[LDA] AsIn2Sb (C2/m): near-Fermi-level density of states (DOS, window half-width ≈ 0.4 eV) = 0.497 states/eV per atom
[r2SCAN] Cd3HgS4 (R3m), in the HgZn3S4 lattice: lowest optical-branch frequency at the BZ center (negative for an imaginary mode) = -38.74 cm⁻¹
[r2SCAN] Au3NbW2 (P4/mmm) (remark: doubtful): ωp ∥ c = 5.003 eV, ρλ product along [001] = 16.21 10⁻¹⁶ Ω m²
[r²SCAN+D3(BJ)] Br4I2Na2Pt (P-1): volume = 30.4 Å³ per atom
[SevenNet-l3i5 (machine-learned potential)] CoInO4 (P2_1/c): bulk modulus = 94 GPa
[GAM] Ga2SbTe4 (I4/m): near-Fermi-level density of states (DOS, window half-width ≈ 0.2 eV) = 0.712 states/eV per atom
[PBEsol] BaRh2GeP (I4mm): near-Fermi-level density of states (DOS, window half-width ≈ 0.2 eV) = 0.415 states/eV per atom, shear modulus (VRH average) = 48.91 GPa, VRH Young's modulus = 123.2 GPa, elastic stiffness coefficient c11 = 178.9 GPa, elastic stiffness coefficient c12 = 76.34 GPa, elastic stiffness coefficient c13 = 52.86 GPa
[HISS] CaGa4La (Imm2): bulk modulus = 61 GPa
[r2SCAN] ZrFe4Au (F-43m), -0.5% biaxial strain in the (001) plane: lowest optical-branch frequency at the BZ center (negative for an imaginary mode) = 115.7 cm⁻¹
[PBEsol] S6Se2Sn3Ti (C2/m): formation energy = -0.58 eV/atom
[PET-OMat-S (machine-learned potential)] CoZr5 (P4/mmm): volume = 20.8 Å³ per atom
[r2SCAN] MgZn2S3 (P3m1), at 1 GPa: volume = 20.2 Å³ per atom